First-principles data

Within ωB97X-D3(BJ), the metathesis reaction TaF5 + SiH2Cl2 → TaHF4 + SiHCl2F in the gas phase is found to have an activation entropy at 298 K and 1 bar (from separated reactants, singlet path) of -170.3 J/(mol K) and a zero-point contribution to the activation enthalpy (from separated reactants, singlet path) of 6.1 kJ/mol. the gas-phase reaction Hf(MeCp)2(CH3)2 + cyclo[CH2SiH2CH2SiH2] → Hf(CH2SiH2CH2SiH2CH3)(MeCp)2(CH3) (second reactant: a molecular model of a carbosilane ring of two Si; surface modeled: a low-k organosilicate) was studied in ωB97X-D3(BJ) (remark: another of the model's groups binds in the highest saddle, which may lie too low), where its activation entropy at 298 K and 1 bar (from separated reactants, singlet path) equals -227.7 J/(mol K) and its zero-point contribution to the activation enthalpy (from separated reactants, singlet path) equals 19.0 kJ/mol. Within ωB97X-D3(BJ), the metathesis reaction WF6 + SiH2Cl2 → WClF5 + SiH2ClF in the gas phase is found to have an activation entropy at 298 K and 1 bar (from separated reactants, singlet path) of -167.4 J/(mol K) and a zero-point contribution to the activation enthalpy (from separated reactants, singlet path) of 5.6 kJ/mol. Within ωB97X-D3(BJ), the gas-phase abstraction Ti(N(CH3)2)4 + CH3 → Ti(CH3NCH2)(N(CH3)2)3 + CH4 is found to have an activation entropy at 298 K and 1 bar (from separated reactants, doublet path) of -124.4 J/(mol K) and a zero-point contribution to the activation enthalpy (from separated reactants, doublet path) of -2.6 kJ/mol. Within ωB97X-D3(BJ), the gas-phase addition reaction of RuOF4 with HCl giving Ru(OH)ClF4 (remark: spin-contaminated) is found to have an activation entropy at 298 K and 1 bar (from separated reactants, triplet path) of -125.1 J/(mol K) and a zero-point contribution to the activation enthalpy (from separated reactants, triplet path) of -5.3 kJ/mol. the formation of PtH(NH2)Cl2(CO) from PtCl2(CO) and NH3 by gas-phase oxidative addition was studied in ωB97X-D3(BJ), where its activation entropy at 298 K and 1 bar (from separated reactants, singlet path) equals -156.4 J/(mol K) and its zero-point contribution to the activation enthalpy (from separated reactants, singlet path) equals -2.1 kJ/mol. the gas-phase abstraction Ir(EtCp)(cod) + CH3 → Ir(cyclo[CH2CH2CHCHCH2CHCHCH])(EtCp) + CH4 (cod: 1,5-cyclooctadiene) was studied in ωB97X-D3(BJ), where its activation entropy at 298 K and 1 bar (from separated reactants, doublet path) equals -134.9 J/(mol K) and its zero-point contribution to the activation enthalpy (from separated reactants, doublet path) equals -3.5 kJ/mol. Within ωB97X-D3(BJ), the gas-phase reaction WF6 + Si(NH2)(OSiH3)3 → W(NHSi(OSiH3)3)F5 + HF (second reactant: a molecular model of an amino group on oxide; surface modeled: silicon oxynitride) is found to have an activation entropy at 298 K and 1 bar (from separated reactants, singlet path) of -196.7 J/(mol K) and a zero-point contribution to the activation enthalpy (from separated reactants, singlet path) of 3.0 kJ/mol. Within ωB97X-D3(BJ), the gas-phase reaction SiCl3(CH2CH2CH3) + SiH(NH2)3 → SiHCl2(CH2CH2CH3) + SiCl(NH2)3 (second reactant: a molecular model of a hydride on nitride; surface modeled: silicon nitride) is found to have an activation entropy at 298 K and 1 bar (from separated reactants, singlet path) of -191.4 J/(mol K) and a zero-point contribution to the activation enthalpy (from separated reactants, singlet path) of 6.3 kJ/mol. Within ωB97X-D3(BJ), the metathesis reaction Si(CH3)4 + Zn(C2H5)2 → Si(CH2CH3)(CH3)3 + Zn(C2H5)(CH3) in the gas phase is found to have an activation entropy at 298 K and 1 bar (from separated reactants, singlet path) of -188.4 J/(mol K) and a zero-point contribution to the activation enthalpy (from separated reactants, singlet path) of 5.6 kJ/mol. Within ωB97X-D3(BJ), the gas-phase protolysis NiCl2 + HCOOH → Ni(HCOO)Cl + HCl is found to have an activation entropy at 298 K and 1 bar (from separated reactants, triplet path) of -146.7 J/(mol K) and a zero-point contribution to the activation enthalpy (from separated reactants, triplet path) of -10.5 kJ/mol. Within ωB97X-D3(BJ), the gas-phase oxidative addition MoCp2 + H2 → MoH2Cp2 is found to have an activation entropy at 298 K and 1 bar (from separated reactants, triplet path) of -106.0 J/(mol K) and a zero-point contribution to the activation enthalpy (from separated reactants, triplet path) of 9.8 kJ/mol. Within ωB97X-D3(BJ), the gas-phase reaction Ru(chd)(CO)2 + SiH3NHSiH3 → RuH(N(SiH3)2)(chd)(CO)2 (second reactant: a molecular model of an imide bridge; surface modeled: silicon nitride; chd: 1,3-cyclohexadiene) is found to have an activation entropy at 298 K and 1 bar (from separated reactants, singlet path) of -206.5 J/(mol K) and a zero-point contribution to the activation enthalpy (from separated reactants, singlet path) of -4.1 kJ/mol. the gas-phase reaction Mo(CO)5 + Si(OH)(OSiH3)3 → MoH(OSi(OSiH3)3)(CO)5 (second reactant: a molecular model of a lone silanol; surface modeled: silica) was studied in ωB97X-D3(BJ), where its activation entropy at 298 K and 1 bar (from separated reactants, singlet path) equals -196.9 J/(mol K) and its zero-point contribution to the activation enthalpy (from separated reactants, singlet path) equals -9.5 kJ/mol. the gas-phase oxidative addition Pt(acac)2 + Si2H6 → Pt(SiH3)2(acac)2 (acac: acetylacetonate) was studied in ωB97X-D3(BJ), where its activation entropy at 298 K and 1 bar (from separated reactants, singlet path) equals -154.0 J/(mol K) and its zero-point contribution to the activation enthalpy (from separated reactants, singlet path) equals 2.1 kJ/mol. Within ωB97X-D3(BJ), the bimolecular gas-phase abstraction step CH3 + WOF4 → CH3F + WOF3 is found to have an activation entropy at 298 K and 1 bar (from separated reactants, doublet path) of -118.5 J/(mol K) and a zero-point contribution to the activation enthalpy (from separated reactants, doublet path) of 11.4 kJ/mol.